{"compound": "orthorhombic Al7BSb8", "space_group": "#44", "method": "HSEsol", "remark": "doubtful: it includes the strain energy of another functional's geometry", "mixing energy relative to AlSb and BSb in the P42/mnm structure [meV per atom]": 68.83}
{"compound": "tetragonal AlBSb2", "space_group": "#122", "method": "LDA", "remark": "doubtful: it includes the strain energy of another functional's geometry", "mixing energy relative to AlSb and BSb in the P42/mnm structure [meV per atom]": 170.4}